- Cs4V2O7 [C2/m]: Boltzmann equation in r²SCAN+U mean fractional linewidth ⟨Γ/ω⟩ at room temperature from the r2SCAN+U phonon Boltzmann equation 57.5 %
- Li4AlCr3O8 [P2/m]: Boltzmann equation in r²SCAN+U mean fractional linewidth ⟨Γ/ω⟩ at room temperature from the r2SCAN+U phonon Boltzmann equation 1.90 %
- ScVO3 [Ibca], temperature: 300: Boltzmann equation in r²SCAN+U mean fractional linewidth ⟨Γ/ω⟩ at room temperature from the r2SCAN+U phonon Boltzmann equation 0.97 %, κ_C/(κ_P + κ_C) at room temperature (r2SCAN+U phonon BTE) 5.50 %
- MnGe(P2O7)2 [P1], temperature: 300: Boltzmann equation in r²SCAN+U mean fractional linewidth ⟨Γ/ω⟩ at room temperature from the r2SCAN+U phonon Boltzmann equation 1.24 %, κ_C/(κ_P + κ_C) at room temperature (r2SCAN+U phonon BTE) 4.59 %
- Rb2CoCl5 [P4/mmm]: Boltzmann equation in r²SCAN+U mean fractional linewidth ⟨Γ/ω⟩ at room temperature from the r2SCAN+U phonon Boltzmann equation 9.39 %
- Y2MnFeO6 [P21/c], temperature: 300, grain: 50: Boltzmann equation in r²SCAN+U mean fractional linewidth ⟨Γ/ω⟩ at room temperature from the r2SCAN+U phonon Boltzmann equation 2.21 %, κ_C/(κ_P + κ_C) at room temperature (r2SCAN+U phonon BTE) 9.98 %
- LiFeMoO4Cl [P21/m]: Boltzmann equation in r²SCAN+U mean fractional linewidth ⟨Γ/ω⟩ at room temperature from the r2SCAN+U phonon Boltzmann equation 10.9 %
- CuMnVO4 [Cmcm]: Boltzmann equation in r²SCAN+U mean fractional linewidth ⟨Γ/ω⟩ at room temperature from the r2SCAN+U phonon Boltzmann equation 14.6 %
- olivine-type LiFeAsO4: Boltzmann equation in r²SCAN+U mean fractional linewidth ⟨Γ/ω⟩ at room temperature from the r2SCAN+U phonon Boltzmann equation 8.71 %